1. orthorhombic LiB6C in No. 38: r²SCAN shear modulus (Hill average) 194.3 GPa, Young's modulus (Hill average) 442.4 GPa, Poisson's ratio (Hill average) 0.139, longitudinal speed of sound in a polycrystal 14.07 km/s, transverse speed of sound in a polycrystal 9.111 km/s, elastic Debye temperature 1525 K
2. monoclinic BaCa4Te5 in No. 12: PET-OMAD-S (machine-learned potential) shear modulus (Hill average) 21.92 GPa, Young's modulus (Hill average) 54.33 GPa, Poisson's ratio (Hill average) 0.239, longitudinal speed of sound in a polycrystal 3.698 km/s, transverse speed of sound in a polycrystal 2.165 km/s, elastic Debye temperature 222.3 K
3. tetragonal Cd2HgSTe2 in No. 119: LDA shear modulus (Hill average) 13.81 GPa, Young's modulus (Hill average) 38.20 GPa, elastic constant C11 79.76 GPa, elastic constant C12 37.95 GPa, elastic constant C13 48.63 GPa, elastic constant C33 62.22 GPa
4. rhombohedral SrAu6Ge in No. 166: PET-OMat-S (machine-learned potential) shear modulus (Hill average) 15.44 GPa, Young's modulus (Hill average) 43.58 GPa, elastic constant C11 126.9 GPa, elastic constant C12 73.07 GPa, elastic constant C13 60.74 GPa, elastic constant C33 100.1 GPa
5. Zr2CrZn in P4/mmm: PET-OMat-S (machine-learned potential) shear modulus (Hill average) 28.06 GPa, Young's modulus (Hill average) 77.24 GPa, elastic constant C11 156.4 GPa, elastic constant C12 88.69 GPa, elastic constant C13 81.25 GPa, elastic constant C33 129.4 GPa
6. trigonal WCuAl in No. 151: EAM (force field) shear modulus (Hill average) 31.23 GPa, Young's modulus (Hill average) 86.39 GPa, elastic constant C11 175.8 GPa, elastic constant C12 96.40 GPa, elastic constant C13 84.78 GPa, elastic constant C33 230.1 GPa
7. monoclinic Na6LaLuAs4 in No. 12: PBEsol shear modulus (Hill average) 26.27 GPa, Young's modulus (Hill average) 64.99 GPa, energy of mixing from Na3LaAs2 and Na3LuAs2 in the P-3m1 structure 9.606 meV/atom, Poisson's ratio (Hill average) 0.237, longitudinal speed of sound in a polycrystal 4.065 km/s, transverse speed of sound in a polycrystal 2.387 km/s
8. tetragonal Sr4CaBi2O2 in No. 123: SevenNet-0 (machine-learned potential) shear modulus (Hill average) 16.95 GPa, Young's modulus (Hill average) 44.39 GPa, elastic constant C11 59.10 GPa, elastic constant C12 42.04 GPa, elastic constant C13 23.68 GPa, elastic constant C33 55.81 GPa
9. TlIn4I5 in Immm: PBEsol shear modulus (Hill average) 7.24 GPa, Young's modulus (Hill average) 19.15 GPa, Poisson's ratio (Hill average) 0.322, longitudinal speed of sound in a polycrystal 2.252 km/s, transverse speed of sound in a polycrystal 1.154 km/s
10. rhombohedral In3Te2 in No. 166: PET-MAD-S 1.6 (machine-learned potential) shear modulus (Hill average) 16.53 GPa, Young's modulus (Hill average) 42.09 GPa, elastic constant C11 54.63 GPa, elastic constant C12 18.15 GPa, elastic constant C13 22.29 GPa, elastic constant C33 43.90 GPa
11. hexagonal Sc4InGeC2 in No. 187: MACE-MPA-0 (machine-learned potential) shear modulus (Hill average) 50.30 GPa, Young's modulus (Hill average) 125.6 GPa, elastic constant C11 165.3 GPa, elastic constant C12 60.81 GPa, elastic constant C13 32.78 GPa, elastic constant C33 168.2 GPa
12. trigonal TaMo4CN4 in No. 156: MACE-MPA-0 (machine-learned potential) shear modulus (Hill average) 155.1 GPa, Young's modulus (Hill average) 412.1 GPa, elastic constant C11 599.5 GPa, elastic constant C12 273.9 GPa, elastic constant C13 274.3 GPa, elastic constant C33 775.2 GPa
13. monoclinic RhPoAt in No. 12: rVV10 shear modulus (Hill average) 16.69 GPa, Young's modulus (Hill average) 43.46 GPa, Poisson's ratio (Hill average) 0.302
14. rhombohedral Ni3Zn3Ga in No. 166: MACE-MPA-0 (machine-learned potential) shear modulus (Hill average) 44.68 GPa, Young's modulus (Hill average) 119.2 GPa, elastic constant C11 214.5 GPa, elastic constant C12 90.62 GPa, elastic constant C13 61.91 GPa, elastic constant C33 220.6 GPa
15. monoclinic Ba3Zn2P4 in No. 12: SevenNet-l3i5 (machine-learned potential) shear modulus (Hill average) 20.40 GPa, Young's modulus (Hill average) 52.36 GPa, Poisson's ratio (Hill average) 0.284, longitudinal speed of sound in a polycrystal 3.809 km/s, transverse speed of sound in a polycrystal 2.093 km/s, elastic Debye temperature 233.2 K
16. tetragonal Pt5Pd3 in No. 123: MACE-MPA-0 (machine-learned potential) shear modulus (Hill average) 58.10 GPa, Young's modulus (Hill average) 159.8 GPa, elastic constant C11 325.7 GPa, elastic constant C12 135.4 GPa, elastic constant C13 187.8 GPa, elastic constant C33 256.6 GPa
17. monoclinic InGa3Te2S2 in No. 6: PET-OMAD-S+D3(BJ) (machine-learned potential) shear modulus (Hill average) 17.78 GPa, Young's modulus (Hill average) 45.68 GPa, highest zone-centre vibration of the computed cell 294.2 cm⁻¹, energy of mixing from Ga2TeS and In2TeS in the R3m structure 35.42 meV/atom, Poisson's ratio (Hill average) 0.285
18. Cu7Au in P-6m2: EAM (force field) shear modulus (Hill average) 43.18 GPa, Young's modulus (Hill average) 119.6 GPa, highest zone-centre vibration of the computed cell 243.6 cm⁻¹, energy of mixing from Cu and Au in the P63/mmc structure -41.33 meV/atom, Poisson's ratio (Hill average) 0.385, longitudinal speed of sound in a polycrystal 4.638 km/s
19. YIr4Ge6 in I-42m: PET-OMat-S (machine-learned potential) shear modulus (Hill average) 61.96 GPa, Young's modulus (Hill average) 162.9 GPa, elastic constant C11 251.1 GPa, elastic constant C12 84.75 GPa, elastic constant C13 89.00 GPa, elastic constant C33 291.2 GPa
20. monoclinic TaNb2W3Al2 in No. 5: PET-OMAD-S (machine-learned potential) shear modulus (Hill average) 88.38 GPa, Young's modulus (Hill average) 230.5 GPa, highest zone-centre vibration of the computed cell 313.1 cm⁻¹, energy of mixing from Ta3W3Al2 and Nb3W3Al2 in the R32 structure -0.367 meV/atom, Poisson's ratio (Hill average) 0.304, longitudinal speed of sound in a polycrystal 4.998 km/s
21. monoclinic NaBaBO3 in No. 12: PBEsol shear modulus (Hill average) 30.65 GPa, Young's modulus (Hill average) 80.41 GPa, Poisson's ratio (Hill average) 0.312, longitudinal speed of sound in a polycrystal 4.980 km/s, transverse speed of sound in a polycrystal 2.604 km/s, elastic Debye temperature 365.0 K
22. monoclinic Cd2Si2SbAs3 in No. 5: HSE06 shear modulus (Hill average) 32.99 GPa, Young's modulus (Hill average) 84.44 GPa, energy of mixing from CdSiAs2 and CdSiSb2 in the I-42d structure 15.85 meV/atom, Poisson's ratio (Hill average) 0.280, longitudinal speed of sound in a polycrystal 4.587 km/s, transverse speed of sound in a polycrystal 2.536 km/s
23. monoclinic Ca4Al3GaO10 in No. 8: MACE-MPA-0+D3(BJ) (machine-learned potential) shear modulus (Hill average) 78.72 GPa, Young's modulus (Hill average) 200.3 GPa, highest zone-centre vibration of the computed cell 796.2 cm⁻¹, energy of mixing from Ca2Ga2O5 and Ca2Al2O5 in the Ima2 structure -4.956 meV/atom, Poisson's ratio (Hill average) 0.272, longitudinal speed of sound in a polycrystal 8.165 km/s
24. B2 PtAl: PET-OMat-S (machine-learned potential) shear modulus (Hill average) 31.22 GPa, Young's modulus (Hill average) 88.60 GPa, elastic constant C11 191.5 GPa, elastic constant C12 176.8 GPa, elastic constant C44 72.56 GPa, Poisson's ratio (Hill average) 0.419
25. orthorhombic PbAl2SnO6 in No. 38: PBEsol shear modulus (Hill average) 40.71 GPa, Young's modulus (Hill average) 111.3 GPa, highest zone-centre vibration of the computed cell 788.4 cm⁻¹, Poisson's ratio (Hill average) 0.367, longitudinal speed of sound in a polycrystal 5.260 km/s, transverse speed of sound in a polycrystal 2.410 km/s
26. Pd8Zn3P2 in Cmmm: PET-OMAD-S (machine-learned potential) (remark: doubtful: it relaxed to a cell whose proportions differ from the given one's by over 8%) shear modulus (Hill average) 43.91 GPa, Young's modulus (Hill average) 120.4 GPa, Poisson's ratio (Hill average) 0.371, longitudinal speed of sound in a polycrystal 4.726 km/s, transverse speed of sound in a polycrystal 2.142 km/s, elastic Debye temperature 292.8 K
27. SiGe5O12 in Cm: rigid-ion Morse (force field) shear modulus (Hill average) 23.40 GPa, Young's modulus (Hill average) 58.83 GPa, highest zone-centre vibration of the computed cell 1056 cm⁻¹, Poisson's ratio (Hill average) 0.257, longitudinal speed of sound in a polycrystal 4.369 km/s, transverse speed of sound in a polycrystal 2.498 km/s
28. orthorhombic InGaAs2 in No. 65: r²SCAN shear modulus (Hill average) 25.11 GPa, Young's modulus (Hill average) 65.94 GPa, Poisson's ratio (Hill average) 0.313, Vickers hardness (empirical estimate) 3.792 GPa, longitudinal speed of sound in a polycrystal 4.222 km/s, transverse speed of sound in a polycrystal 2.204 km/s
29. PdNi5 in P-6m2: EAM (force field) shear modulus (Hill average) 61.21 GPa, Young's modulus (Hill average) 161.6 GPa, elastic constant C11 267.4 GPa, elastic constant C12 133.9 GPa, elastic constant C13 82.12 GPa, elastic constant C33 232.4 GPa
30. Cs4Mg2Cd2SbAs3 in Fmm2: PET-OMat-S (machine-learned potential) shear modulus (Hill average) 11.49 GPa, Young's modulus (Hill average) 27.90 GPa, highest zone-centre vibration of the computed cell 233.0 cm⁻¹, energy of mixing from Cs2MgCdAs2 and Cs2MgCdSb2 in the P-4m2 structure 8.189 meV/atom, Poisson's ratio (Hill average) 0.214, longitudinal speed of sound in a polycrystal 2.600 km/s
31. monoclinic Sc5Bi3SbTe in No. 8: MACE-MPA-0 (machine-learned potential) shear modulus (Hill average) 37.81 GPa, Young's modulus (Hill average) 93.91 GPa, highest zone-centre vibration of the computed cell 190.7 cm⁻¹, energy of mixing from Sc5Bi4Te and Sc5Sb4Te in the I4/m structure 1.176 meV/atom, Poisson's ratio (Hill average) 0.242, longitudinal speed of sound in a polycrystal 4.024 km/s
32. rhombohedral Ti4BiSb3 in No. 146: PET-MAD-S 1.6 (machine-learned potential) shear modulus (Hill average) 49.51 GPa, Young's modulus (Hill average) 126.0 GPa, highest zone-centre vibration of the computed cell 237.7 cm⁻¹, energy of mixing from TiBi and TiSb in the P213 structure 9.060 meV/atom, Poisson's ratio (Hill average) 0.272, longitudinal speed of sound in a polycrystal 4.494 km/s